First-principles data

reaction MoHCp(CO)2* → MoH(CO)2* + (Cp)* on Mo(110) by harmonic transition-state theory on RPBE//rev-vdW-DF2 (remark: a lower path, on which other bonds change too, may exist; DFT didn't follow the whole path) -> log10 k_fwd (s⁻¹) at 200 °C -10.4, log10 k_fwd (s⁻¹) at 300 °C -6.1, log10 k_fwd (s⁻¹) at 400 °C -3.2, log10(k_rev/s⁻¹) at 300 °C, per site at unit coverages -2.9
aqueous cleavage of the Sc-N bond of Sc(OH)2(H2O)-NHSc(OH)2(H2O) (a cluster model of ScN) by H2O2 (keeping its O-O bond), 1 M etchant, 3 extra explicit solvent waters, competing path to the lowest found, bond from metal to incoming group forms first by PBE0-D3(BJ)/SMD//B3LYP-D4 (remark: this method missed its lab check; the metal has fewer neighbors than in many solids, so may react far more easily than its film; the metal may hold too few waters; ωB97M-V's barriers on metals are below measured ones; forms with a further bridge, which can be much lower, were left out) -> ΔG‡ at 25 °C (maximum rise in G from the reactants or any prior minimum) 51.9 kJ/mol
α-Al2O3 [R-3c], C on Al's site next to C on Al's site, in its lowest form at each charge by hybrid DFT (HSE06) (remark: not checked against measurements) -> (4+/3+) defect level above the top of the valence band 0.09 eV
amorphous In-Zn oxide (In:Zn = 1:5), In atom (bonded to 5 O; 2.68 Å from the defect) at interstitial H (charge -1; as H on metal; nearest metals Zn at 1.7 Å, Zn at 1.7 Å, In at 2.7 Å, In at 3.0 Å and Zn at 3.0 Å) by HSE06 on r2SCAN geometries (remark: such values missed their lab check, which had only other elements; a learned potential made the glass; usually not the lowest form at this charge) -> ¹¹⁵In nuclear quadrupole coupling constant (C_Q) 307 MHz
gaseous CoCl(CO), name: carbonylchlorocobalt by r2SCAN-D4//ωB97X-D3(BJ) (remark: not checked against measurements) -> vertical ionization potential 9.35 eV, first adiabatic ionization energy 9.20 eV, adiabatic electron affinity 1.99 eV, vertical detachment energy (VDE) of the anion 2.10 eV
Cu substituting for one Si atom at a depth of 3.8 Å in Co/Si-terminated CoSi2(110) by rev-vdW-DF2 (remark: this method missed its lab check on pure metals) -> Cu-for-Si substitution energy vs. solid copper and silicon 1.38 eV
the reaction CH3C(CH)(CH3)NH2* → CH3C(C)(CH3)NH2* + H* on Ir(111) by RPBE//rev-vdW-DF2 (remark: not checked against measurements) -> ΔE_rxn (species adsorbed separately) -0.10 eV
Zn-site-doped ZnO (P63mc, [Cd]/([Cd]+[Zn]) = 6.25%, N_Cd = 2.6×10²¹ cm⁻³), neutral dopants arranged periodically, fixed undoped r2SCAN cell, without spin-orbit interaction by DFT (r2SCAN) (remark: the same calculation in HSE06 missed its lab check) -> calculated doping-induced band gap change between the host-like band edges -0.118 eV
2×1 H/Si(001) surface with one As atom dimerized with the first atom, reaction H* + H* → H2(g) (recombinative desorption) at neighbouring atoms of two dimers in one row (Si-H and Si-H), As without H, 2.36 nm² supercell by r2SCAN+rVV10 (remark: this method missed its lab check on barriers) -> energy barrier 2.35 eV, reverse reaction barrier relative to the adsorbed product state 0.06 eV, max(E_j − E_i) over all states i and later states j of the reaction path, including the desorbed state 2.35 eV
antipolar orthorhombic (Pbca) ZrO2 with Ca on 9.38% of the cation sites and compensating vacancies on 4.69% of the O sites, stress-free, one quasi-random Zr29Ca3O61 cell by DFT (LDA) (remark: not checked against measurements; the polar phase is strongly distorted) -> total energy difference with respect to the polar Pca2_1 polymorph -23.6 meV per formula unit
Si–Si bond-breaking reaction between water and SiH2(OH)-Si(GeH3)3 (a cluster representing SiGe) under aqueous conditions, 3 additional explicit water molecules, pure water, direct pathway without an adduct by PBE0-D3(BJ)/SMD//B3LYP-D4 (remark: this method missed its lab check) -> ΔG(separated reactants → reactant complex) at 25 °C 11.7 kJ/mol, Gibbs energy of the first transition state relative to the separated reactants (Si-O forms, Si-Si breaks and 2 H transfers, 25 °C) 83.0 kJ/mol, G_rel of the intermediate after bond scission and attachment of a new group to the center (25 °C, reference: separated reactants) 58.4 kJ/mol, Gibbs free energy of the product complex relative to the separated reactants at 25 °C -54.2 kJ/mol
Si42C10O64 model of amorphous silicon oxycarbide containing 9 at.% carbon and no hydrogen, reaction Si-C + H2O → Si-OH + H-C of one molecule with one Si-C bond, at one 1.98 Å bond picked for a low product, with the attacked Si bonded to 3 O and 1 C, and the leaving C to 4 Si at angles of 108°, 108° and 120° to the bond by PBE0-D3(BJ) on r2SCAN+rVV10 geometries (remark: the glass is a bond-switching model; the highest of 3 saddles; a higher saddle may lie on the way) -> calculated gamma-point energy gap of the simulation cell at the TS geometry 5.64 eV